Task: estimate the r²SCAN result for Sc2Ga4O9 (P63cm).
Answer: calculated density 5.28 g/cm³ and cohesive energy 5.59 eV/atom

Q: What does r²SCAN+U give for MoWY<sub>2</sub>O<sub>6</sub> (P2<sub>1</sub>/c)?
A: The calculated density is 7.43 g/cm³ and the energy relative to the most stable decomposition products is 119 meV atom⁻¹.

Q: What does r²SCAN give for AgBeGaO3 (R3m)?
A: The calculated density is 6.36 g/cm³, the energy relative to the most stable decomposition products is 47 meV atom⁻¹ and the cohesive energy is 4.87 eV/atom.

Task: estimate the r²SCAN result for gadolinium oxycarbonate (Cmcm).
Answer: calculated density 6.67 g/cm³, energy relative to the most stable decomposition products -38 meV atom⁻¹ and cohesive energy 6.72 eV/atom

Task: estimate the r²SCAN result for Ti24Sb24O (R3) (no spin).
Answer: calculated density 6.40 g/cm³, cohesive energy 4.20 eV/atom and DOS at E<sub>F</sub> 0.802 per eV per atom

Q: What does r²SCAN give for Sc17Mo3TcO36 (P1)?
A: The calculated density is 4.46 g/cm³, the energy relative to the most stable decomposition products is 24 meV atom⁻¹ and the cohesive energy is 6.78 eV/atom.

Task: estimate the r²SCAN result for Ta12InGa3C8Sb (P3m1).
Answer: calculated density 12.94 g/cm³, energy relative to the most stable decomposition products 58 meV atom⁻¹, cohesive energy 7.36 eV/atom and DOS at E<sub>F</sub> 0.16 per eV per atom

Task: estimate the r²SCAN result for Au<sub>2</sub>Ta<sub>3</sub>C<sub>2</sub> (R-3m).
Answer: calculated density 15.96 g/cm³, energy relative to the most stable decomposition products 20 meV atom⁻¹, cohesive energy 7.05 eV/atom and DOS at E<sub>F</sub> 0.34 per eV per atom

Task: estimate the r²SCAN result for InCe<sub>6</sub>O<sub>12</sub> (P-3m1).
Answer: calculated density 6.91 g/cm³, energy relative to the most stable decomposition products 84 meV atom⁻¹, cohesive energy 6.61 eV/atom and DOS at E<sub>F</sub> 0.62 per eV per atom

Task: estimate the r²SCAN+rVV10 result for Bi<sub>3</sub>S<sub>4</sub> (R-3m).
Answer: calculated density 6.84 g/cm³, energy relative to the most stable decomposition products 113 meV atom⁻¹, cohesive energy 3.17 eV/atom and DOS at E<sub>F</sub> 0.32 per eV per atom

Task: estimate the r²SCAN+rVV10 result for Ba<sub>8</sub>Sb<sub>5</sub>I (I-4).
Answer: calculated density 5.29 g/cm³, energy relative to the most stable decomposition products -46 meV atom⁻¹ and cohesive energy 3.83 eV/atom

Q: What does r²SCAN give for ZrHf<sub>2</sub>Sc<sub>2</sub>Si<sub>3</sub> (Cmcm)?
A: The calculated density is 6.93 g/cm³, the energy relative to the most stable decomposition products is 37 meV atom⁻¹, the cohesive energy is 5.88 eV/atom and the DOS at E<sub>F</sub> is 0.39 per eV per atom.

Q: What does r²SCAN give for Nb<sub>4</sub>SrNa<sub>3</sub>O<sub>12</sub> (R-3c)?
A: The calculated density is 4.86 g/cm³, the energy relative to the most stable decomposition products is 12 meV atom⁻¹, the cohesive energy is 6.09 eV/atom and the DOS at E<sub>F</sub> is 0.16 per eV per atom.

Task: estimate the r²SCAN result for CsCuTe (Cmcm).
Answer: calculated density 4.37 g/cm³, energy relative to the most stable decomposition products 106 meV atom⁻¹ and cohesive energy 2.92 eV/atom

Q: What does r²SCAN give for Al<sub>6</sub>MnTa (P4/mmm)?
A: The calculated density is 5.56 g/cm³, the energy relative to the most stable decomposition products is 13 meV atom⁻¹, the cohesive energy is 4.38 eV/atom and the DOS at E<sub>F</sub> is 0.20 per eV per atom.

Q: What does r²SCAN give for KCa2Mo2O8(OH)·H2O (Cm)?
A: The calculated density is 3.09 g/cm³, the energy relative to the most stable decomposition products is 14 meV atom⁻¹ and the cohesive energy is 5.13 eV/atom.